Calculated properties

formula; system; theory; remark; ⁷¹Ga quadrupolar coupling constant C_Q [MHz]
a-InGaZnO4 cooled at a rate of 270 × 10¹² K/s; Ga atom (bonded to 4 O at 1.83 to 1.88 Å), non-defective cell, melt-quench realization 7; HSE06 on r2SCAN geometries; "such values missed their lab check; a learned potential made the glass"; 15.2